First-principles data

Within the study of doping limits (r2SCAN+rVV10, against HSE06's band edges), SnMgLi2Se4 (P21) is found to have a VBM-referenced Fermi energy at the hole-doping limit of 1.01 eV, a depth of the n-type pinning level below the bottom of the conduction band of 1.04 eV and a lower of the two doping limits, each measured into the gap from its band edge of 1.01 eV.
Al3SbTe3 (R3m) was studied in r2SCAN+rVV10, where its magnetic moment per atom equals 0.00 μB per atom.
Within HSE06 with spin-orbit coupling where it matters, averaged at 300 K, over all directions, Be4MgSe2S3 (Imm2) is found to have a direction-averaged hole mass from HSE06 of 0.51 m0.
Within r2SCAN, the Cu4Ac3Ge4(001) surface (Immm) is found to have a surface energy of 1.12 J/m^2.
WFeBa2O6 (Fm-3m) was studied in r2SCAN, where its crystal density equals 7.65 g cm⁻³, its signed distance to the hull of all other phases (positive above) equals -1 meV per atom, its cohesive energy (E_coh) equals 6.04 eV atom⁻¹ and its DOS at EF equals 0.20 per eV per atom.
SrMgTe2 (I4/mcm) was studied in r2SCAN, where its r2SCAN high-frequency relative permittivity equals 6.87.
Within r2SCAN+U, Mn3Si2O25P6 (P-31c) is found to have a maximum local magnetic moment of 2.59 Bohr magnetons, a magnetization of 0.00 T and an energetic preference for ferromagnetism over the lowest-lying alternative ordering of -8 meV per magnetic atom.
Within r2SCAN, TlNi16Ge15 (Pm) is found to have a formation energy of -0.22 eV atom⁻¹.
Within r2SCAN+D4, YbGe2As2 (R-3m) is found to have a magnetic moment per atom of 0.00 μB per atom.
the Sn2Pt5(102) surface (P4/mmm) was studied in r2SCAN (remark: perhaps lowered by a distortion), where its surface energy equals 1.51 J/m^2.
IrNb2B3 (P-3m1) was studied in r2SCAN, where its formation energy equals -0.61 eV atom⁻¹.
Within HSE06, ZnHoPO (P63mc) (remark: 4f levels left out) is found to have a theoretical smallest direct band-gap energy Eg,dir of 1.62 eV.